Simulation summary

We ran transition-state theory on ωB97M-V//r2SCAN+rVV10 on the reaction O-H* + Y(MeCp)3 → O-Y(MeCp)2* + MeCpH (Y(MeCp)3 = tris(methylcyclopentadienyl)yttrium) at a full inhibitor layer of butanethiol (bound by BuSH + OH* → C4H9S* + H2O; 3.3 per nm²), less one molecule per cell, on amorphous HfO2 with 6.7 OH per 100 Å² of surface (1.19 nm² surface unit cell, gas-phase pressure of 10 Pa) (remark: not checked against measurements; an unconfirmed saddle; one patch of a glass that a learned potential made; the separated products may be too high; with estimated vibrations) and found that its log10 of the net rate per site in s⁻¹, ignoring competing reactions (150 °C) is 1.4, its log10 of the net rate per site in s⁻¹, ignoring competing reactions (250 °C) is 3.3 and its log10 of the net rate per site in s⁻¹, ignoring competing reactions (350 °C) is 2.6.